DFT results

Sr3AlO4H (I4/mcm), neutral Al vacancy, 36-atom cell, from the pure elements by r²SCAN+D4 -> defect formation energy 12.08 eV
chromium gallium carbide Cr₂GaC (R3m), (11-20) facet, 7.1 Å thin film by PBEsol -> work function 4.18 eV
ScPS4, sheet by N12-SX -> ionization potential 7.16 eV
C40 CrSi₂, copper atom occupying a silicon lattice site, 1/18 substitution by r²SCAN -> net spin moment of the cell 3.005 μB, largest spin moment on one atom 0.623 μB
MnNi₂Zn intermetallic (I4/mmm), (100) facet, 7.5 Å thin film by HSE06 (remark: doubtful: it includes the strain energy of another functional's geometry) -> surface energy 1.65 J/m²
VRuCoGa intermetallic (P4mm), (110) facet, 4.2 Å thin film by PET-OMat-S (machine-learned potential) -> surface energy 1.80 J/m²
CaSc2Pt3 (P4/mmm), (110) surface, 9.2 Å film by r²SCAN -> work function 3.35 eV
alpha-PbO2-type SnO₂ (Pbcn), iridium atom occupying a tin lattice site, 1/8 substitution by LDA -> net spin moment of the cell 1 μB, largest spin moment on one atom 0.564 μB
cesium magnesium zinc arsenide CsMg₂Zn₂As₃ (Pmmm), gold atom occupying a zinc lattice site, 1/8 substitution by PBEsol+U -> calculated widest gap near the Fermi level 0.880 eV, calculated gap between filled and empty levels 0.000 eV
Co₂Pt₂Ni₃ intermetallic (R-3m), (11-20) facet, 3.9 Å thin film by PBEsol (remark: doubtful) -> net moment 1.01 μB per atom
tantalum vanadium oxide Ta₂VO₆ (C2/m), fluorine atom occupying an oxygen lattice site (next to 1 Ta), 1/24 substitution by r²SCAN+D3(BJ) -> net spin moment of the cell 13 μB, largest spin moment on one atom 2.371 μB
iron niobium oxide Fe₂Nb₂O₇ (C2/m), (010) facet, 12.1 Å thin film by PBEsol -> largest spin moment on one atom 3.427 μB
calcium silver gallium nitride Ca₂AgGaN (P2₁/m) by vdW-DF-C09 -> density of states within about 0.2 eV of the Fermi level 0.323 states/eV per atom
InAsS (P2₁/m), phosphorus atom occupying an arsenic lattice site, 1/8 substitution by PBEsol -> lattice constant a 3.938 Å, lattice constant b 3.818 Å, lattice constant c 8.408 Å, mean distance from the doped site to its 3 nearest neighbours 2.484 Å, change in volume per atom -0.782 %
MgNbIrNi (F-43m), Ag substituting for Ir, 1 in 8 by PBEsol -> substitution energy 1.64 eV
YMnNiGe2 (I-4m2), (100) surface, 6.0 Å film by PBEsol -> calculated band gap 0.00 eV
tin selenide Sn₂Se₃ (R-3m), freestanding sheet, 2-layer by r²SCAN+D3(BJ) -> density of states within about 0.2 eV of the Fermi level 0.341 states/eV per atom
NaBaHgBi (F-43m), (110) surface, 8.5 Å film by r²SCAN -> surface energy 0.41 J/m²
Ba2HgSb2 (Cmc21), (100) surface, 7.3 Å film by HSE06 -> mean distance to the nearest neighbour 3.062 Å, distance between the film's outermost nuclei 6.693 Å, shortest distance between two atoms 2.707 Å
calcium magnesium titanium oxide CaMg₂Ti₂O₇ (Imm2), neutral titanium vacancy, 24-site supercell, all Δμ = 0 relative to the elemental phases by r²SCAN+rVV10 -> defect formation energy 15.34 eV
β-TaNO (P2₁/c), (100) facet, 14.7 Å thin film by HSE06 -> ionization potential 7.60 eV
Ca₃NSb (P6₃/mmc), silicon atom occupying an antimony lattice site, 1/6 substitution by HSE06 (remark: doubtful: it includes the strain energy of another functional's geometry) -> substitution energy 3.14 eV
Hf₂FeCo₃Ni₃ intermetallic (P1) by MACE-MPA-0 (machine-learned potential) -> transverse speed of sound in a polycrystal 2.479 km/s, elastic Debye temperature 351.5 K
calcium yttrium gold germanide CaYAuGe (F-43m), silicon atom occupying a germanium lattice site, 1/8 substitution by PBEsol -> density of states within about 0.4 eV of the Fermi level 0.362 states/eV per atom
Ti₂Ir intermetallic (I4/mmm), (100) facet, 4.6 Å thin film by LDA -> calculated band gap 0.00 eV
gamma′-GaSe by HSE06+D3 -> calculated smallest direct gap 1.764 eV [experimental value: GaSe (phase not stated): smallest direct gap = 2.11 eV (77 K, at zone centre, electroreflectance)]
hafnium zirconium gallium antimonide Hf₃Zr₃GaSb₂ (P-62m) by PBEsol -> calculated band gap 0.00 eV
ScAlO3 perovskite (Pnma) by r²SCAN+D3(BJ)-ATM -> calculated widest gap near the Fermi level 5.202 eV, calculated gap between filled and empty levels 5.202 eV
strontium molybdenum nickel phosphide SrMoNiP₂ (I-4m2), (100) facet, 7.8 Å thin film by r²SCAN -> density of states within about 0.2 eV of the Fermi level 0.507 states/eV per atom
InNH5OF4 (P-1) by evGW0@r²SCAN -> calculated widest gap near the Fermi level 9.098 eV, calculated gap between filled and empty levels 9.098 eV
RbKC2 (Pnma), (010) surface, 14.3 Å film by r²SCAN+D3(BJ)-ATM -> electron affinity 0.48 eV
scandium hafnium antimonide ScHfSb (P4/nmm), indium atom occupying an antimony lattice site, 1/8 substitution by N12 -> density of states within about 0.4 eV of the Fermi level 0.814 states/eV per atom